DFT results

When Pd_W in free-standing monolayer 2H-WS<sub>2</sub> is calculated with HSE06 (remark: a hybrid suits the metal reservoir poorly; a lower bound, as the guest's own compounds aren't counted; not checked against measurements), the formation energy when neutral (W-rich, with Pd from fcc Pd) is 5.14 eV and the formation energy when neutral (S-rich, with Pd from fcc Pd) is 2.40 eV. When a vacancy of Se beside a vacancy of Se across the layer in free-standing monolayer SnSe (puckered) is calculated with HSE06 (remark: depends on the cell's size; not checked against measurements), the formation energy when neutral (from solid Se) is 3.81 eV, the formation energy when neutral (Sn-rich) is 2.23 eV and the formation energy when neutral (Se-rich) is 3.81 eV. We ran r2SCAN+rVV10 on Co on Mo's site beside a vacancy of S in free-standing monolayer 2H-MoS2 (remark: not checked against measurements) and found that its formation energy when neutral (from hcp Co, bcc Mo and α-S) is 5.25 eV. When substitutional point defect S_N in an unsupported h-BN monolayer is calculated with HSE06 (remark: depends on the cell's size; not checked against measurements), the formation energy when neutral (from α-S and N2 gas) is 4.93 eV. We ran HSE06 on interstitial vanadium inside the layer in free-standing monolayer 2H-MoSe2 (remark: a hybrid suits the metal reservoir poorly; not checked against measurements) and found that its formation energy when neutral (from bcc V) is 2.30 eV. We ran rev-vdW-DF2 on an adatom of H on the S face on free-standing monolayer WSSe (Janus 2H) (remark: the same atoms are lower as another defect; not checked against measurements) and found that its formation energy when neutral (from H2 gas) is 1.83 eV. We ran HSE06 on Ag on Sn's site in free-standing monolayer 1T-SnS2 (remark: a lower bound, as the guest's own compounds aren't counted; not checked against measurements) and found that its formation energy when neutral (Sn-rich, with Ag from fcc Ag) is 3.30 eV and its formation energy when neutral (S-rich, with Ag from fcc Ag) is 1.95 eV. We ran r2SCAN+rVV10 on Ru on W's site in free-standing monolayer 2H-WSe2 (remark: a lower bound, as the guest's own compounds aren't counted; not checked against measurements) and found that its formation energy when neutral (W-rich, with Ru from hcp Ru) is 2.01 eV and its formation energy when neutral (Se-rich, with Ru from hcp Ru) is 0.39 eV. We ran rev-vdW-DF2 on Ir on Pt's site in free-standing monolayer 1T-PtSe2 (remark: a lower bound, as the guest's own compounds aren't counted; not checked against measurements) and found that its formation energy when neutral (Pt-rich, with Ir from fcc Ir) is 0.89 eV and its formation energy when neutral (Se-rich, with Ir from fcc Ir) is 0.02 eV. We ran HSE06 on Cl on Se's site in free-standing monolayer 1T-HfSe2 (remark: depends on the cell's size; a lower bound, as the guest's own compounds aren't counted; not checked against measurements) and found that its formation energy when neutral (Hf-rich, with Cl from Cl2 gas) is -2.46 eV and its formation energy when neutral (Se-rich, with Cl from Cl2 gas) is -0.13 eV. We ran HSE06 on Pt adatom on free-standing phosphorene (remark: a hybrid suits the metal reservoir poorly; not checked against measurements) and found that its formation energy when neutral (from fcc Pt) is 0.54 eV. When Cd on In's site in free-standing monolayer InSe is calculated with r2SCAN+rVV10 (remark: a lower bound, as the guest's own compounds aren't counted; not checked against measurements), the formation energy when neutral (In-rich, with Cd from hcp Cd) is 1.08 eV and the formation energy when neutral (Se-rich, with Cd from hcp Cd) is -0.12 eV.